Calculated properties

Within mTASK, ZnSe in R3m (+1.5% biaxial strain in the (0001) plane) is found to have a computed minimum direct energy gap of 2.851 eV. In experiments on unstrained ZnSe (F-43m), the band gap is 2.58 eV (298 K).
Within DSH, AgHgSI in Pmma is found to have a computed minimum direct energy gap of 2.725 eV.
orthorhombic Hf<sub>2</sub>MgO<sub>5</sub> in Cmcm was studied in HSE06 hybrid DFT, where its computed minimum direct energy gap equals 6.560 eV and its median ħω of optical transitions equals 11.23 eV.
Rb2Li4UO6 in P-3m1 was studied in r2SCAN+D3(BJ)-ATM, where its computed minimum direct energy gap equals 2.471 eV.